Compound, System, Method, Remark, Result
Mo(110) with half a monolayer of O adsorbed at three-fold hollows in a (2×1) pattern, "surface Mo atom (bonded to H, O and 10 Mo; 1.1 Å below the adsorbate-free surface's top heavy atom) beside intact adsorbed GeH4, coverage = 0.89/nm2", r2SCAN+rVV10, "at best metastable, as a reacted form is lower", d_Mo-H 1.98 Å; d_Mo-O 2.08 Å; shortest Mo–Mo bond 2.61 Å; longest Mo-Mo bond distance 3.22 Å
the reaction SiIN(CH3)2* → SiN(CH3)2* + I* on Si-terminated C54-TiSi2(111), -, harmonic transition-state theory on r2SCAN+rVV10//rev-vdW-DF2, the same calculation in rev-vdW-DF2 missed its lab check on barriers, "log10(k_f/s⁻¹) at 200 °C 8.7; log10(k_f/s⁻¹) at 300 °C 9.6; log10(k_f/s⁻¹) at 400 °C 10.2; log10 of the reverse rate coefficient in s⁻¹ per surface site at 300 °C, for unit coverages of the reacting species 9.6"
"fluorinated rutile SnO2(110), with 9.3 F per nm²", "reaction Sn* + 4 F* + 3 SiH4(g) → Sn vacancy + SnH3F(g) + 3 SiH3F(g) at a top Sn atom (originally bonded to 5 O and 1 F), 1.29 nm² cell", HSE06-D3(BJ)//r2SCAN+rVV10, r2SCAN+rVV10 missed its lab check on which materials etch; sensitive to the slab's thickness, "overall reaction energy, normalised to the number of atoms removed 3.26 eV"
C₂H₂ adsorbed on the Hf/N-terminated HfN(100) surface, -, r2SCAN+rVV10//rev-vdW-DF2, the same calculation in rev-vdW-DF2 missed its lab check; the program warned about an electronic state, E_ad (negative = bound) -2.25 eV; formation energy ΔE_f with respect to gaseous CH₄ and H₂ 2.66 eV
"[B(OH)₂F-OSiH₃]⁻ + OH⁻ reaction (B–O bond cleavage, aqueous, cluster model of borosilicate glass)", "microsolvated by 3 additional H2O, c(etchant) = 1 mol/L, dissociative path", ωB97M-V/SMD//B3LYP-D4, this method missed its lab check; continuum solvation is poor at so high a charge, "free energy of activation ΔG_act (25 °C, max. rise from reactants or any prior minimum) 79.9 kJ mol⁻¹; log10 of the pseudo-first-order Eyring rate constant per bond in s⁻¹ at 25 °C and 1 mol/L etchant -1.2; log10 k_Eyring (second order, per bond, k in L mol⁻¹ s⁻¹, dilute limit, 25 °C) -1.2"
process Si₂F₆(g) + e⁻ → SiF₃SiF₂(g) + F⁺(g) + 2e⁻, parent molecule: hexafluorodisilane, ωB97M-V//ωB97X-D3(BJ), not checked against measurements, 0 K thermochemical limit for the reaction 24.25 eV
SiH₃SiH adsorbed on Si-terminated MnP-type RhSi(011) (axes b < a < c), -, optB88-vdW//rev-vdW-DF2, "the same calculation in rev-vdW-DF2 missed its lab check; some starts fell apart, so it may be short-lived", formation energy ΔE_f with respect to gaseous SiH₄ and H₂ -1.15 eV
(101) surface of α-cristobalite SiO₂ with a single-silanol density of 4.9 nm⁻², "etch step (*O)SiF3 + CH3F(g) → *OCH3 + SiF4(g) (CH3F breaking the last Si-O back bond; once the site has reacted with 2 HF), lateral cell size: 1.63 nm²", r2SCAN+rVV10, -, "highest occupied level of the slab relative to the vacuum level before reaction -8.26 eV; pre-reaction lowest unoccupied energy level of the slab with respect to vacuum -1.62 eV; vacuum-aligned highest occupied level of the product slab, free of gaseous products -7.75 eV; vacuum-referenced energy of the slab's lowest unoccupied state after reaction and desorption of any volatile product -1.26 eV"